Simulation summary

VIrRh2 in P4/mmm, neutral C interstitial, 32-atom cell, from the pure elements by PBEsol => ΔEf 1.18 eV
Y3O4Cl in Cmcm, neutral Cl vacancy, 32-atom cell, from the pure elements by vdW-DF-C09 (remark: doubtful: it includes the strain energy of another functional's geometry) => ΔEf 5.43 eV